Simulation summary

Formula; Symmetry; System; Theory; Net spin on the atom (in its Voronoi cell) [electrons]; Net f spin on the atom (in its PAW sphere) [electrons]
monoclinic hafnia; P21/c; Lu-on-Hf substitution adjacent to a C-on-O substitution (Lu_Hf–C_O), charge 0, spin 1/2, on the O site with 3 Hf at a mean 2.08 Å, about C1 symmetry, nucleus: Lu with 6 O at 2.15 to 2.33 Å, part of the defect, 2.86 Å from the atom with the most spin; HSE06; 0.001; 0.001